We ran r²SCAN+rVV10 with HSE06 band edges on interstitial Mo in Ge4SeS3 (space group P-1) (an ordered alloy) (remark: a lower state may be missing; less sure for a partly filled d or f shell) and found that its transition level above valence band (+2/0) is 0.80 eV, its transition level below conduction band (+2/0) is 0.81 eV, its transition level above valence band (0/-2) is 1.14 eV and its transition level below conduction band (0/-2) is 0.48 eV.

We ran LAK on r²SCAN geometries on an O atom (bonded to 1 In, 2 Ga and 1 Zn; 2.60 Å from the defect) at interstitial H (charge -1; as H on metal; nearest metals In at 1.9 Å, In at 1.9 Å, In at 2.8 Å, Ga at 3.0 Å and Ga at 3.1 Å) in a-In–Ga–Zn–O with cation ratio In:Ga:Zn = 2:3:1 (remark: such values missed their lab check; a learned potential made the glass; usually not the lowest form at this charge; includes a lasting rearrangement of the glass) and found that its quadrupole coupling C_Q of ¹⁷O is -2.07 MHz.

When an O atom (of a hydroxyl; neighbours Ga at 1.87 Å (which has 4 O), Ga at 2.19 Å (5 O); H at 0.972 Å; 0.97 Å from the defect) at interstitial H (charge +1; as a hydroxyl; nearest metals Ga at 2.3 Å, Ga at 2.8 Å, Ga at 2.9 Å, Zn at 2.9 Å and Ga at 3.1 Å) in amorphous gallium-zinc oxide (5:1 Ga:Zn) is calculated with LAK ΔSCF on r²SCAN geometries (remark: a learned potential made the glass; without the cell's charged background, about 0.2 eV higher per unit of positive charge), the core-level O 1s binding-energy shift (relative to its element's mean in the defect-free film) is 1.52 eV.

We ran rev-vdW-DF2 on the band of the Si-O stretch of OH bonded to Hf and Si (one mode per cell) at the reacting site before the step O-HfCl2(OH)* + H2O → O-HfCl(OH)2* + HCl (earlier: HfCl4 binds at O-H and loses Cl as HCl, then H2O replaces the grafted group's Cl with OH, releasing HCl) on α-cristobalite SiO2(101) with 4.9 single silanols per nm² (1.6 nm² cell) (remark: not checked against measurements) and found that its infrared intensity (per cell, field normal to the surface) is 30 km/mol.

When the F_O–Sr_La center in hexagonal lanthana (space group P-3m1) (q = +1, S = 1/2, 6-fold coordinated O site with a mean La–O distance of 2.73 Å, approximate C1 symmetry) is calculated with DD-PBE0 on HSE06 geometries (remark: a lower, rearranged state exists), the net spin on all the F atoms is 0.00 electrons, the net spin on all the La atoms is -0.01 electrons, the net spin on all the O atoms is 1.01 electrons and the net spin on all the Sr atoms is 0.00 electrons.

When Li_Ga in 3C-gallium(III) phosphide (spin-polarized, total moment 1 μB at charge state -1 and 0 μB at charge state -2) is calculated with DD-r²SCAN (remark: such values missed their lab check), the vertical emission energy if radiative (electron capture at charge -1) is 1.67 eV and the vertical photoionization energy (hole release from charge -1) is 0.68 eV.

When Br_O in antiferroelectric PZO (4f position, CN = 2 (Zr), average bond length 2.05 Å) is calculated with r²SCAN with HSE06 band edges (remark: a lower state may be missing; a further charge may be stable; this method missed its lab check), the highest stable charge is 1 e and the lowest stable charge is -1 e.

When Ge_Zn in cubic zinc(II) selenide (q = +2, defect density 1×10²⁰ cm⁻³, without phonon-carrier scattering) is calculated with r²SCAN + T-matrix and Boltzmann transport (remark: this method missed its lab check on dopants that give free carriers; the change in the bonds probably reaches beyond the atoms calculated), the lattice thermal conductivity at 300 K (with only the defect's mass change) is 18.1 W/(m K).

When Zn2SnO4 (P4122) with W on 25% of the Sn sites (3.1×10²¹ cm⁻³) (periodic array of neutral dopants, at the undoped r2SCAN lattice, no spin-orbit coupling) is calculated with r2SCAN (remark: not checked against measurements; dopant states pin the Fermi level, so the carrier count is an estimate), the mean energy of the minority-spin W d level in the conduction band (above the valence band edge) is 4.57 eV, the bottom of the minority-spin W d level in the conduction band (above the valence band edge) is 3.94 eV, the top of the minority-spin W d level in the conduction band (above the valence band edge) is 5.21 eV, the filling of the minority-spin W d level in the conduction band is 0.0 % and the share on W of the minority-spin W d level in the conduction band is 65 %.

We ran LAK on r²SCAN geometries on an O atom (bonded to 2 Ga and 1 Zn; 3.99 Å from the defect) at interstitial H (charge -1; as a hydroxyl; nearest metals Zn at 2.4 Å, Zn at 2.6 Å, Ga at 2.7 Å, In at 2.7 Å and In at 3.0 Å) in a-In–Ga–Zn–O with cation ratio In:Ga:Zn = 3:2:1 (remark: such values missed their lab check; a learned potential made the glass; metals trap two of the electrons, and in HSE06 such forms are almost never as stable as charge +1; includes a lasting rearrangement of the glass) and found that its quadrupole coupling C_Q of ¹⁷O is 4.92 MHz.

When SiH(CH3)3 adsorbed on Ru(0001) precovered with 11.8 F per nm² (1.02 nm² cell) is calculated with r²SCAN+rVV10//rev-vdW-DF2 (remark: the same calculation in rev-vdW-DF2 missed its lab check on clean surfaces), the adsorption energy (negative if bound) is -0.98 eV.

When the reaction La-O + HCl → La-Cl + H-O of one molecule with one La-O bond in a-La2Si2O7 (reacting La–O bond of 2.43 Å, one selected for a low-lying TS, attacked La 9-fold coordinated by O, leaving O with 1 Si and 2 La neighbours at 103° and 110° to the bond, product state) is calculated with r²SCAN+rVV10 (remark: a learned potential made the glass; other bonds change too; the molecule falls apart with no barrier; the attacked bond doesn't fully break), the Bader charge of the attacked La is 2.22 e, the Bader charge of the leaving O is -1.48 e, the Bader charge of the molecule's Cl is -0.75 e and the Bader charge of the transferred H is 0.65 e.

We ran collision-limit rate theory on ωB97M-V//ωB97X-D3(BJ) on the protonolysis reaction IrCl(CO)3 + HN(CH3)2 → Ir(N(CH3)2)(CO)3 + HCl in the gas phase (remark: this method missed its lab check on rates; no saddle was found, and the real rate may be far lower) and found that its log10 of an upper bound on the reaction probability per collision (100 °C, high-pressure limit) is -15.7, its log10 of an upper bound on the reaction probability per collision (200 °C, high-pressure limit) is -12.7, its log10 of an upper bound on the reaction probability per collision (300 °C, high-pressure limit) is -10.8 and its log10 of an upper bound on the reaction probability per collision (400 °C, high-pressure limit) is -9.4.

We ran r²SCAN+rVV10//rev-vdW-DF2 on the reaction acac* → CH3CCHC(CH3)O* + O* on Al/Cu-terminated η2-CuAl(001) (axes b < c < a) (acac: acetylacetonate) (remark: the same calculation in rev-vdW-DF2 missed its lab check) and found that its activation barrier from the adsorbed reactant is 0.53 eV.

We ran PBEsol on HSE06 geometries on a substitutional vanadium impurity at the Al site in sapphire (aluminum oxide) (charge 0, spin 1, about C3 symmetry, nucleus: V with 6 O at 1.94 to 2.03 Å, part of the defect and with the most spin) and found that its net spin on the atom (in its Voronoi cell) is 1.783 electrons.

We ran PBEsol on In/1T-ZrS2 monolayer (single adatom) (remark: the same calculation in r2SCAN+rVV10 missed its lab check on metal adatoms) and found that its adsorption energy from the free atom (negative if bound) is -2.722 eV.